compound, symmetry, case, method, remark, result
Ir2Ni, P-3m1, -, DFT-PBEsol, -, density of electronic states g(E) within roughly 0.2 eV on either side of the Fermi level 1.303 states/eV per atom; mean magnitude of the group velocity on the Fermi surface 3.899 10⁵ m/s; largest local magnetic moment (spin contribution) 0.081 μB
Ca2PdAu, Fm-3m, -1% isotropic strain within the (110) plane, DFT (r2SCAN), -, density of electronic states g(E) within roughly 0.2 eV on either side of the Fermi level 0.463 states/eV per atom; mean magnitude of the group velocity on the Fermi surface 6.986 10⁵ m/s; E_strain 1.361 meV/atom; mean in-plane normal stress in the tension-positive convention -0.973 GPa
LaScIn2N4, Cmmm, -, r2SCAN+D3(BJ)-ATM+SOC, -, density of electronic states g(E) within roughly 0.2 eV on either side of the Fermi level 0.055 states/eV per atom
NbMnPt2, I4/mmm, -, AM05, not the ground state, density of electronic states g(E) within roughly 0.2 eV on either side of the Fermi level 0.660 states/eV per atom; mean magnitude of the group velocity on the Fermi surface 4.268 10⁵ m/s; spin polarization P close to the Fermi level -33.68 %; largest local magnetic moment (spin contribution) 3.032 μB
SnPbSi2Te6, P312, -, DFT (LDA), -, density of electronic states g(E) within roughly 0.2 eV on either side of the Fermi level 0.391 states/eV per atom
In2AlP2As, P-3m1, -, PBEsol+D3, -, density of electronic states g(E) within roughly 0.2 eV on either side of the Fermi level 0.448 states/eV per atom
PdCu5, P-62m, -, DFT (r2SCAN), -, density of electronic states g(E) within roughly 0.2 eV on either side of the Fermi level 0.330 states/eV per atom; free-carrier plasma energy averaged over all directions 7.454 eV; Drude plasma frequency for light polarized in the basal plane 7.711 eV; Drude ħω_p (c-axis component) 6.912 eV; ρ_0λ averaged over transport directions 8.017 10⁻¹⁶ Ω m²; ρλ perpendicular to the c-axis 7.422 10⁻¹⁶ Ω m²
Cu2HgPbS4, I-42m, -, WC, -, density of electronic states g(E) within roughly 0.2 eV on either side of the Fermi level 0.277 states/eV per atom
MoPt5, Cmmm, -, DFT-PBEsol, -, density of electronic states g(E) within roughly 0.2 eV on either side of the Fermi level 1.089 states/eV per atom; modulus of rigidity (Hill average) 105.7 GPa; E_VRH 282.7 GPa; polycrystalline Poisson's ratio ν (Hill average) 0.337; v_L (polycrystal) 4.666 km/s; transverse elastic wave velocity in the polycrystal 2.313 km/s
Cd5Al3, P4/mmm, -, MS-B86bl, -, density of electronic states g(E) within roughly 0.2 eV on either side of the Fermi level 0.330 states/eV per atom
In2Te, Cmcm, -, optB86b-vdW, -, density of electronic states g(E) within roughly 0.2 eV on either side of the Fermi level 0.414 states/eV per atom
V3S2, I4/mmm, -, DFT (LDA), -, density of electronic states g(E) within roughly 0.2 eV on either side of the Fermi level 0.660 states/eV per atom
Ti2Rh4SiGe, Cmmm, -0.75% isotropic strain within the (001) plane, DFT (r2SCAN), -, density of electronic states g(E) within roughly 0.2 eV on either side of the Fermi level 0.393 states/eV per atom; E_strain 2.437 meV/atom; mean in-plane normal stress in the tension-positive convention -3.793 GPa
VPd2Pt, P4/mmm, -2.4% biaxial strain in the (100) plane, hybrid DFT (HSE06), "doubtful: the cells may be in different spin or electronic states, so their differences needn't come from the stated change", density of electronic states g(E) within roughly 0.2 eV on either side of the Fermi level 0.415 states/eV per atom; spin polarization P close to the Fermi level 13.57 %; largest local magnetic moment (spin contribution) 1.787 μB; E_strain 5.824 meV/atom; mean in-plane normal stress in the tension-positive convention -5.889 GPa
AgAl4, P-6m2, -, DFT-PBEsol, -, density of electronic states g(E) within roughly 0.2 eV on either side of the Fermi level 0.401 states/eV per atom
CaIr2SiP, I4mm, -, DFT (r2SCAN), -, density of electronic states g(E) within roughly 0.2 eV on either side of the Fermi level 0.279 states/eV per atom; free-carrier plasma energy averaged over all directions 3.976 eV; Drude plasma frequency for light polarized in the basal plane 3.735 eV; Drude ħω_p (c-axis component) 4.419 eV; ρ_0λ averaged over transport directions 19.68 10⁻¹⁶ Ω m²; ρλ perpendicular to the c-axis 21.54 10⁻¹⁶ Ω m²
Ti3P, Pm-3n, -, TM, -, density of electronic states g(E) within roughly 0.2 eV on either side of the Fermi level 1.390 states/eV per atom
TiNbMo6, Amm2, -, TPSS, -, density of electronic states g(E) within roughly 0.2 eV on either side of the Fermi level 0.587 states/eV per atom
Co2CuAl, I4/mmm, -, PBEsol+SOC, -, density of electronic states g(E) within roughly 0.2 eV on either side of the Fermi level 1.482 states/eV per atom; largest local magnetic moment (spin contribution) 1.066 μB; magnitude of the largest atomic orbital magnetic moment 0.085 μB
Ru2IrCuAl2, F222, -, DFT (LDA), -, density of electronic states g(E) within roughly 0.2 eV on either side of the Fermi level 0.844 states/eV per atom
Li2BaBiP, I4mm, -, SOGGA, -, density of electronic states g(E) within roughly 0.2 eV on either side of the Fermi level 0.212 states/eV per atom
Hf2ZrSeTe5, P3m1, at 4 GPa, SCAN+rVV10, -, density of electronic states g(E) within roughly 0.2 eV on either side of the Fermi level 0.257 states/eV per atom
HfSn3Zr4N2, Fmmm, with the lattice vectors of HfTi3Zr4N2, r2SCAN+SOC, doubtful, density of electronic states g(E) within roughly 0.2 eV on either side of the Fermi level 0.453 states/eV per atom
TiIrCo2, P4/mmm, -, HSE12s, -, density of electronic states g(E) within roughly 0.2 eV on either side of the Fermi level 0.497 states/eV per atom; mean magnitude of the group velocity on the Fermi surface 4.642 10⁵ m/s
PbGe, P3m1, -, LAK, -, density of electronic states g(E) within roughly 0.2 eV on either side of the Fermi level 0.359 states/eV per atom
TiWVC3, P3m1, -, DFT-PBEsol, -, density of electronic states g(E) within roughly 0.2 eV on either side of the Fermi level 0.465 states/eV per atom
CrB-type YSi, Cmcm, -1.5% biaxial strain in the (100) plane, DFT-PBEsol, -, density of electronic states g(E) within roughly 0.2 eV on either side of the Fermi level 0.507 states/eV per atom; mean magnitude of the group velocity on the Fermi surface 4.455 10⁵ m/s; E_strain 5.864 meV/atom; mean in-plane normal stress in the tension-positive convention -3.080 GPa
Ag4CaAs2, R-3m, with the lattice vectors of Ag4CaSb2, TM, -, density of electronic states g(E) within roughly 0.2 eV on either side of the Fermi level 0.103 states/eV per atom
Ca2Pt3Si, R-3m, -, SG4, -, density of electronic states g(E) within roughly 0.2 eV on either side of the Fermi level 0.466 states/eV per atom
Pd5Ag3, Cmmm, -0.8% uniaxial strain along [010], LDA (VWN), -, density of electronic states g(E) within roughly 0.2 eV on either side of the Fermi level 0.867 states/eV per atom
TiCoAuGa, I-4m2, at 4 GPa, LAK, -, density of electronic states g(E) within roughly 0.2 eV on either side of the Fermi level 0.351 states/eV per atom; mean magnitude of the group velocity on the Fermi surface 2.641 10⁵ m/s; spin polarization P close to the Fermi level -19.62 %; largest local magnetic moment (spin contribution) 1.665 μB
Au3Pd2, Immm, -, DFT-PBEsol, -, density of electronic states g(E) within roughly 0.2 eV on either side of the Fermi level 0.419 states/eV per atom